{"formula": "monoclinic Bi2(SeO3)2(SeO4)", "sg": "C2/c, no. 15", "case": "(110)-oriented surface, top layer half a layer of O, then O and Se, from the bulk band edges", "xc": "DFT-HSE06", "ionization potential [eV]": 7.9}
{"formula": "double perovskite Ca3WO6(010)", "case": "top layer O, then O and CaO, from the bulk band edges", "xc": "DFT-HSE06", "EA [eV]": 2.7}
{"formula": "Mg4TeSe3", "sg": "R3m", "case": "F on Te's site, in the growth that favours it most", "xc": "r2SCAN+rVV10 with HSE06 band edges", "ΔEf(q = +1) with the Fermi energy at the VBM [eV]": -0.45}
{"formula": "In3(PO4)2", "sg": "I-43d", "case": "(100) surface, ending in 0.5 In (out of 3 In) over half a plane of O, P, 2 O, 2.5 In (out of 3 In) and 2 O", "xc": "DFT-r2SCAN", "E_vac − EF [eV]": 4.7}
{"formula": "tetragonal SrTiO3", "case": "V_Sr defect", "xc": "DFT-HSE06", "remark": "sensitive to the host's soft mode; the perfect host can distort, which the reference lacks", "spin magnetic moment in the -2 charge state [μB]": 0}
{"formula": "cubic ZrAl3(110)", "case": "top layer 2 Al, then ZrAl", "xc": "DFT-r2SCAN", "E_vac − EF [eV]": 4.1, "observed": "ZrAl3 (phase not stated): work function = 3.31 eV (1400 K, approximate)"}
{"formula": "cubic Zn4B6O13(110)", "sg": "I-43m, no. 217", "case": "top layer half a layer of Zn, then 3 O, from the bulk band edges", "xc": "DFT-r2SCAN", "EA [eV]": 3.7}
{"formula": "rhombohedral ordered ZnSe0.5S0.5(01-18)", "sg": "R3m, no. 160", "case": "top layer Zn2SeS, then Zn2SeS, from the bulk band edges", "xc": "DFT-HSE06", "ionization potential [eV]": 6.3}